Calculated properties

| Crystal | Case | Functional | Remark | Direct multiphonon capture cross-section at 300 K (electron capture at charge -1) [cm²] | Direct multiphonon capture cross-section at 150 K (electron capture at charge -1) [cm²] | Direct multiphonon capture cross-section at 450 K (electron capture at charge -1) [cm²] | Direct multiphonon capture coefficient at 300 K (electron capture at charge -1) [cm³/s] | Activation energy of the capture cross-section near 300 K (electron capture at charge -1) [eV] |
|---|---|---|---|---|---|---|---|---|
| monoclinic HfO2 | interstitial Mo (Mo_i), net spin 1 μB at charge -1 and 0 μB at charge -2 | HSE06 + one-dimensional multiphonon theory | the carrier changes its orbital on the way; such values missed their lab check badly, and real capture can be far faster | 1.8e-17 | 1.4e-18 | 6e-17 | 1.6e-10 | 0.09 |